Calculated properties

Crystal  System  Functional  Remark  Hf 4f7/2 core-level shift with respect to the substrate line [eV]  Hf 4f7/2 initial-state shift vs. the substrate line [eV]  Final-state component of the Hf 4f7/2 CLS (referenced to the substrate line) [eV]
amorphous HfO2 with 6.7 OH per nm²  surface Hf atom (bonded to 6 O and H; 3.3 Å below the adsorbate-free surface's top heavy atom) beside intact adsorbed SiH3(NiPr2), coverage 0.84 per nm²  r2SCAN ΔSCF on r2SCAN+rVV10 geometries  its lab check passed, but had no case like this; one small patch, and a learned potential made the glass; less sure for a transition metal in a compound  0.20  0.18  0.02